Calculated properties

Crystal & Space group & System & Functional & Spread of the absorption onset energy E_onset between polarisations [eV] & α(589 nm) [per μm] & Theoretical maximum solar cell efficiency for a film 500 nm thick [%] & Electronic contribution to the relative permittivity at the independent-particle level & Vd \\
\hline
Ca(SeCN)2 & C2/c & gap: HSE06, wavelength: 589, thickness: 500 & r²SCAN with independent particles and HSE06's gap & 0.17 & 0.00 & 0.0 & 4.11 & 19.1 \\